Computed values

Within scalar-relativistic LDA, an isolated pair of neutral Co and Hg atoms (lowest electronic state found, classical scattering by the repulsive part of the potential, by centre-of-mass energy) (remark: not checked against measurements) is found to have a momentum-transport cross section for collisions at 100 eV of 4.54 Å², a momentum-transport cross section for collisions at 300 eV of 2.88 Å², a momentum-transport cross section for collisions at 1000 eV of 1.63 Å² and a momentum-transport cross section for collisions at 3000 eV of 0.911 Å².

boron-assisted abstraction MoCl5* + B* → MoCl4* + BCl* on Mo(110) precovered with 23.2 B per nm² (1.12 nm² cell) was studied in harmonic transition-state theory on optB88-vdW//rev-vdW-DF2 (remark: the same calculation in rev-vdW-DF2 missed its lab check on clean surfaces' barriers; the barrier may be too low, as DFT didn't follow the whole path; DFT didn't follow the whole path), where its 200 °C forward rate constant per site at unit coverages, log10(k/s⁻¹) equals 8.6, its 300 °C forward rate constant per site at unit coverages, log10(k/s⁻¹) equals 9.3 and its 400 °C forward rate constant per site at unit coverages, log10(k/s⁻¹) equals 9.8.

An O atom (bonded to 3 Ga; 2.88 Å from the defect) at interstitial H (charge -1; as H on metal; nearest metals Zn at 1.7 Å, Zn at 1.7 Å, Ga at 2.8 Å, Ga at 3.0 Å and Ga at 3.4 Å) in a-InGaZnO (In:Ga:Zn = 1:3:2) was studied in r2SCAN meta-GGA (remark: such values missed their lab check; a learned potential made the glass; usually not the lowest form at this charge), where its ¹⁷O quadrupolar coupling constant C_Q equals 6.23 MHz and its asymmetry ηQ of the quadrupole coupling tensor equals 0.12.

the dissociative (e,2e) reaction of gas-phase Zr(O)H2 leading to neutral Zr(O)H and the H⁺ ion was studied in ωB97M-V//ωB97X-D3(BJ) (remark: not checked against measurements), where its thermochemical threshold Eth(0 K) equals 16.49 eV.

the gas-phase dissociation MgCp(SH) → Mg(SH) + Cp was studied in r²SCAN-D4//ωB97X-D3(BJ) (remark: not checked against measurements), where its 0 K bond dissociation energy equals 3.43 eV.

Within r2SCAN meta-GGA, a La dopant on a B site in cubic BAs (space group F-43m, No. 216) is found to have a net atomic charge of La from Bader analysis, defect charge state +1 of 1.44 e and a net atomic charge of La from Bader analysis, defect charge state 0 of 1.42 e.

The reaction O-H* + HfCp2Me2 → O-Hf(C5H5)2Me* + CH4 (HfCp2Me2 = bis(cyclopentadienyl)dimethylhafnium) at a full inhibitor layer of acetic acid (bound by AcOH + OH* → C2H3O2* + H2O; 3.4 per nm²), less one molecule per cell, on amorphous SiO2 with 4.1 OH per nm² (1.45 nm² cell, gas at 10 Pa) was studied in transition-state theory on optB88-vdW//r²SCAN+rVV10 (remark: not checked against measurements; one patch of a glass that a learned potential made; the slab has a lower form; with estimated vibrations), where its Arrhenius parameter Ea for the rate constant from the adsorbed state at 250 °C equals 0.61 eV, its base-10 logarithm of the unimolecular rate constant from the adsorbed state in s⁻¹ at 250 °C equals 6.3, its log10 of the reverse rate constant in s⁻¹ at 250 °C equals -8.1 and its log10 of the reactive sticking probability at 250 °C equals -2.7.

solid Ru(cod)(C6H4F2) (C6H4F2 has SMILES Fc1ccc(F)cc1) (molecular crystal, space group P212121, 4 formula units per primitive cell) was studied in r²SCAN+rVV10//rev-vdW-DF2 (remark: the same calculation in rev-vdW-DF2 missed its lab check on differences between like compounds), where its vibrationless sublimation energy Δ_subE at 0 K equals 113.9 kJ mol⁻¹ and its heat of sublimation at 298 K (approximated as static energy − 2RT) equals 109.0 kJ mol⁻¹.